Simulation summary

Within r2SCAN, a skutterudite Sn₃Ir₂S₃(314̄2) slab [R3̄] is found to have an E_surf of 1.15 J/m2.
Within Boltzmann equation in the hybrid HSE06, AgZnGaS₃ [Cm] is found to have a HSE06 BTE fraction of phonon thermal conductivity arising from intermode tunneling at 300 K of 2.29 %, a κ_ph anisotropy ratio (max/min, 300 K, HSE06-BTE) of 1.33, a LTC in the most thermally resistive direction at 300 K from the phonon Boltzmann equation at the HSE06 level of 3.33 W/(m·K), a mode-averaged relative phonon linewidth ⟨Γ/ω⟩ (HSE06 + BTE, 300 K) of 2.73 %, an average lattice thermal conductivity at 300 K from the Boltzmann transport equation (HSE06) of 3.86 W/(m·K) and a directionally averaged HSE06 κ_L at 300 K with 20 nm grains of 1.13 W/(m·K).